Calculated properties

R-3c Al2O3(01-12) on Pnma Ca2Si(001) | r2SCAN+rVV10 with HSE06 band edges | band offset VBM(Al2O3) − VBM(Ca2Si) -5.11 eV | band offset CBM(Al2O3) − CBM(Ca2Si) 2.41 eV